DFT results

1. film of Ruddlesden-Popper Ba2ZrS4 (001) on hexagonal ZnO (10-10): r²SCAN+rVV10 with HSE06 band edges valence offset (film less substrate) 0.531 eV, conduction offset (film less substrate) -0.629 eV
2. hexagonal Ru (0001)/cubic MgSe (100) junction, coincidence cell 2: r²SCAN+rVV10 shortest distance across 2.65 Å, interface dipole 1.94 eV
3. hexagonal WN (10-10)/cubic MgSe (100) junction: r²SCAN+rVV10 shortest distance across 3.19 Å, interface dipole 0.0194 eV
4. Cd2AsBr(110) surface in I-42d: r²SCAN+rVV10 (remark: perhaps lowered by a distortion) surface energy 0.37 J/m²